First-principles data

Calculations on LiAg2 (space group P2/m) with DFT-LDA yield a lattice parameter along the a axis of 4.684 Å, a b of 2.857 Å, a unit-cell parameter c of 6.839 Å, a crystal density of 8.215 g/cm3, a nearest-neighbor distance averaged over all atoms of 2.668 Å and a cell angle beta (conventional cell) of 100.4 deg.